B2GP-PLYP-D3(BJ)//ωB97X-D3(BJ) run on gas-phase dissociative ionization e⁻ + tBu-dad → (CH3)3CNCH⁺ + (CH3)3CNCH + 2 e⁻, parent molecule: 1,4-di-tert-butyl-1,4-diazabutadiene (remark: this method's mean absolute error is over its lab check's limit) finished: reaction threshold energy from thermochemistry at 0 K = 9.54 eV